Simulation summary

With r2SCAN, we obtain for orthorhombic La3CSb in Cmcm an enthalpy of formation of -0.72 eV per atom.
Calculations on orthorhombic InAsO4 in Cmcm with HSE06 yield an enthalpy of formation of -1.46 eV per atom. Experimentally, InAsO4 (phase not stated) has a formation enthalpy of -233.8 kcal/mol (298 K).
Calculations on quaternary Heusler MnCoNiSn in F-43m with r2SCAN yield an enthalpy of formation of -0.22 eV per atom.
With r2SCAN, we obtain for Ba2Zn3F10 in C2/m an enthalpy of formation of -3.25 eV per atom.
With r2SCAN, we obtain for Ba2Ag3In in Cm an enthalpy of formation of -0.33 eV per atom.
With r2SCAN, we obtain for rhombohedral Y6TeO12 in R-3 an enthalpy of formation of -3.40 eV per atom.
Calculations on rhombohedral FeMg2BiO6 in R3 with r²SCAN+U yield an enthalpy of formation of -2.01 eV per atom.
With r2SCAN, we obtain for orthorhombic Ta3NaO8 in Ibam an enthalpy of formation of -3.02 eV per atom.
With r2SCAN, we obtain for orthorhombic Sn2Al2S5 in Pna2_1 an enthalpy of formation of -0.93 eV per atom.
With HSE06, we obtain for cubic spinel In2CdO4 an enthalpy of formation of -1.50 eV per atom.
With r²SCAN+U, we obtain for triclinic TaCuO3F in P-1 an enthalpy of formation of -2.46 eV per atom.
Calculations on tetragonal InSc8S4 in I4/m with r2SCAN yield an enthalpy of formation of -1.34 eV per atom.